Computed values

r²SCAN gives L12 Al3Sc Σ5 (210)[001] STGB containing Sc substituted for Al (2.68 solute atoms per nm²) a shortest Sc–Al interatomic distance of 2.84 Å, a min. Sc-Sc interatomic distance, d_min of 3.07 Å and a solute-induced expansion normal to the boundary (relative to the clean boundary) of 0.14 Å.